Na4TeO5 (P-1, #2); r2SCAN meta-GGA; shear modulus μ: 45 GPa; Young's modulus: 110 GPa
hexagonal La2O3 (P-3m1); DD-r²SCANH with spin-orbit coupling; computed electronic band gap: 6.05 eV [expt.: band gap = 5.8 eV (hexagonal)]